HSE06+D3(BJ) gives triclinic SnNbS$_{2}$Se$_{2}$ in P-1, #2 a theoretical energy gap of 0.00 eV. r²SCAN+rVV10 gives monoclinic NbHfZr$_{2}$Se$_{8}$ in C2/m, #12 (-1% (100) biaxial strain) a lattice parameter a of 12.36 angstrom, a b of 7.327 angstrom, a cell length c of 8.820 angstrom, a D$_{calc}$ of 6.216 g/cm3, an average nearest-neighbor distance of 2.637 angstrom and a minimum first-shell distance around Nb of 2.617 angstrom.